DFT results

Cs2HgMnCl6 in Fm-3m by DFT (r2SCAN) -> maximum local magnetic moment 4.37 Bohr magnetons, magnetization 0.00 T, energy by which FM order is favored over the best competing order -36 meV per magnetic atom
N2S3O in Cc by r2SCAN+D4 -> mass per unit volume 2.10 g/cm^3, ΔE vs. competing phases 388 meV per atom
Ca2Fe3O7 in P-1 by DFT (r2SCAN) -> net magnetization 0.00 μB/atom
K2CuF4 (potassium tetrafluorocuprate(II)) in Cmce, bands: r2scan by constrained RPA (on r2SCAN's bands without spin) -> cRPA Hubbard U for the frontier d bands 3.1 eV, frontier d-band interaction-to-bandwidth ratio U/W (cRPA) 6.19, ratio (cost of electron transfer between two ions)/(orbital broadening by hopping) 6.64
RbBe2CN3 in C2 by r2SCAN+rVV10 -> mass per unit volume 2.63 g/cm^3, ΔE vs. competing phases 17 meV per atom, atomisation energy per atom 5.22 eV/atom
InI (indium(I) iodide) in Cmcm by hybrid DFT (HSE06) -> calculated minimum direct band gap 1.60 eV
Lu3GaO6 in Cmc21, gap: HSE06, wavelength: 589, thickness: 500 by an independent-particle absorption spectrum (r2SCAN, shifted to HSE06's gap) -> Abbe number 50.5
LiCuO2 in C2/m, spin-unpolarized by DFT (r2SCAN) -> mass per unit volume 4.58 g/cm^3, atomisation energy per atom 4.04 eV/atom
Ba3Ca3GaBi2 in P-62m by DFT (r2SCAN) -> mass per unit volume 4.96 g/cm^3, ΔE vs. competing phases 8 meV per atom, atomisation energy per atom 3.01 eV/atom, DOS at E_F 0.64 per eV per atom
Np12Ir7 in R-3 by DFT (r2SCAN) -> net magnetization 2.61 μB/atom
SrRu4Rh2As4 in Amm2 by DFT-PBE -> bulk elastic modulus 180 GPa
Cs3Ag3Bi2 in R-3m by r2SCAN+rVV10 -> bulk elastic modulus 18 GPa
L21 Rh2HfIn by DFT (r2SCAN) (remark: the magnetic order is undecided) -> net magnetization 0.12 μB/atom
RbGd2F7 in Cmcm by DFT-PBE -> mass per unit volume 5.48 g/cm^3, ΔE vs. competing phases 39 meV per atom, atomisation energy per atom 5.41 eV/atom
thiospinel CoRh2S4 in Fd-3m by DFT (r2SCAN) -> ferromagnetic stabilization energy at fixed geometry -107.7 meV per magnetic atom, shift in FM stabilisation energy relative to antiparallel order for each 1% of volume expansion 8.71 meV per magnetic atom, relative volume excess of the ferromagnetic state over the antiparallel spin state 1.02 %, FM/AFM ratio of local magnetic moment magnitudes 1.14
K2AgCrTe2 in Pccm by DFT (r2SCAN) -> maximum local magnetic moment 4.09 Bohr magnetons, magnetization 0.00 T, energy by which FM order is favored over the best competing order -149 meV per magnetic atom
TiFe4As2 in P42/mnm by DFT (r2SCAN) -> maximum local magnetic moment 2.60 Bohr magnetons, magnetization 1.16 T, magnitude of the spin polarization at the Fermi level 55 %, energy by which FM order is favored over the best competing order 35 meV per magnetic atom
alpha-LiFeO2-type lithium indium oxide by DFT (r2SCAN) -> volume 10.9 A^3/atom
Dy3Pt5Al in P-62m by DFT-PBE (remark: 4f levels left out) -> calculated E_gap 0.00 eV
Hf(AsO4)Cl in C2/m by DFT (r2SCAN) -> mass per unit volume 6.02 g/cm^3, ΔE vs. competing phases 26 meV per atom, atomisation energy per atom 5.37 eV/atom
Ag3W3F22 in P4/m by r2SCAN+U -> mass per unit volume 4.06 g/cm^3
LiScSe2 in R-3m by DFT (r2SCAN) -> formation energy -1.83 eV/atom
SrIr2GeSi in P4/nmm, spin-unpolarized by DFT (r2SCAN) -> shear modulus G 82 GPa, tensile modulus 197 GPa
Ti3W2O11Cl2 in P21 by DFT (r2SCAN) -> calculated minimum direct band gap 1.33 eV